Simulation summary

V_O near the a-Al₂O₃/a-SiO₂ interface, 5.4 Å into the amorphous Al2O3 from interface 2, at a site bonded to 2 Al | TASK (remark: one site in one model; a nearby site is lower; a lower state of another sort isn't counted; includes a wider rearrangement of the stack; not converged with the cell's size; a lower structure may be missing; the same calculation in HSE06 missed its lab check) | Et − Ev (+2/0), a-Al₂O₃: 3.72 eV